First-principles data

LAK ΔSCF on r2SCAN geometries predicts that an O atom (neighbours Ga at 1.87 Å (which has 4 O), Zn at 1.90 Å (4 O), In at 2.10 Å (5 O)) in InGaZnO4 in the amorphous state (defect-free quenched configuration #2) (remark: not checked against measurements; a learned potential made the glass) has a core-level O 1s binding-energy shift (relative to its element's mean in the defect-free film) of -0.07 eV.